First-principles data

crystal  symmetry  system  functional  result
BeSnAsP  Cc, No. 9  substitutional vanadium on the Sn site  the study of a defect (r²SCAN, against HSE06's band edges)  defect formation energy for a midgap Fermi level, minimized over the allowed atomic chemical potentials 1.63 eV
MgGaAlO₄  P4₁22, No. 91  antisite Al on the Ga sublattice  the study of a defect (r²SCAN, against HSE06's band edges, with one trapped carrier's self-interaction removed)  defect formation energy for a midgap Fermi level, minimized over the allowed atomic chemical potentials 0.06 eV
Mg₅Te₄Se  P3m1, No. 156  substitutional Si on the Se site  the study of a defect (r²SCAN+rVV10, against HSE06's band edges)  defect formation energy for a midgap Fermi level, minimized over the allowed atomic chemical potentials 2.51 eV
cotunnite-type calcium fluoride  -  O in an interstitial position  the study of a defect (r²SCAN, against HSE06's band edges)  defect formation energy for a midgap Fermi level, minimized over the allowed atomic chemical potentials 3.62 eV; ΔE_f of the interstitial (E_F at mid-gap, μ of the pure element) 2.52 eV
Zn2SiO4  R-3  Cu on Zn's site  the study of a defect (r²SCAN, against HSE06's band edges)  defect formation energy for a midgap Fermi level, minimized over the allowed atomic chemical potentials 0.74 eV
CaBi₂O₆  P3̄1m, No. 162  Cu in an interstitial position  the study of a defect (r²SCAN, against HSE06's band edges)  defect formation energy for a midgap Fermi level, minimized over the allowed atomic chemical potentials -0.01 eV; ΔE_f of the interstitial (E_F at mid-gap, μ of the pure element) -1.80 eV
Cu₂HgSnSe₃S  Cm, No. 8  H in an interstitial position  the study of a defect (r²SCAN, against HSE06's band edges)  defect formation energy for a midgap Fermi level, minimized over the allowed atomic chemical potentials 1.09 eV
In₄Sb₃As  P4̄3m, No. 215  substitutional Ni on the In site  the study of a defect (r²SCAN+rVV10, against HSE06's band edges)  defect formation energy for a midgap Fermi level, minimized over the allowed atomic chemical potentials 1.88 eV